Calculated properties

Compound	Symmetry	System	Theory	Remark	Result
Mg3PtGa3Ge2	P-62m	-	PET-OMat-S (machine-learned potential)	-	B_0 65 GPa
monoclinic TlIn3Sc4O8	Pm	-	DFT (PBEsol)	-	theoretical E_g 1.19 eV
SnSi4Ge5	Imm2	neutral Si vacancy (site 3 of 4), 30-atom cell, from the pure elements	DFT (PBEsol)	-	E_form 2.59 eV
monoclinic Sn3GeS6SeTe	Cm	-	DFT (PBEsol)	-	average nearest-neighbor distance around Sn (CN = 6) 2.625 Å; average nearest-neighbor distance around Ge (CN = 6) 2.523 Å
trigonal BaTaRhO6(11-20) surface	P312	5.3 Å film	DFT (PBEsol)	-	E_surf 0.70 J/m²
trigonal TaNb2VN4(11-20) surface	P3m1	7.2 Å film	DFT (PBEsol)	-	E_surf 3.17 J/m²
HgZnS2	-	film with its surfaces parallel to the (100) planes, about 10 Å thick (on the ordered crystal's own axes)	HSE06 hybrid DFT	-	electron affinity χ 4.10 eV
TlSe-type InGaSe2(100) surface	-	12.2 Å film	r2SCAN meta-GGA	-	nearest-neighbor distance averaged over all atoms 2.540 Å; film thickness measured between the outermost atomic centers 10.68 Å; closest atom–atom distance 2.410 Å
Ti5In2Sn	I4/mmm	(100) surface, 8.3 Å film	HSE06 hybrid DFT	-	work function 4.24 eV
CaMgAuAl	C2/m	-	MACE-MPA-0 (machine-learned potential)	-	volume 22.2 Å3/atom
beta-MgMoO4	C2/m	-	r2SCAN meta-GGA	doubtful: two programs disagree under PBEsol	k at 193 nm 0.683
monoclinic Mo3S5Te	Cm	two-dimensional crystal, 1 layer	HISS	doubtful	ionization potential 5.81 eV